Computed values

* α-cristobalite SiO2(101) slab with single (Q3) silanols at a coverage of 4.9 nm⁻², V atom (in C6H14O3V; bonded to 3 O, and to O of the surface) of the adsorbed product of the step O-H* + VO(OiPr)3 → O-VO(OiPr)2* + iPrOH, adsorbate coverage of 0.61 per nm²: r2SCAN+rVV10 (remark: the product may have lower forms) d_min(V–O) 1.59 Å, longest V-O bond distance 1.77 Å, adsorbate–surface V–O bond length 1.77 Å, vertical position with respect to the top non-H surface atom prior to adsorption 1.3 Å